1. ZnIn3SbTe4 [P1], on the lattice of ZnIn3AsTe4: PBEsol (remark: without LO-TO splitting) highest zone-center phonon frequency 198 cm-1
2. tetragonal Mo₃Sn [P4/mmm]: HSE06 formation energy 0.3 eV/atom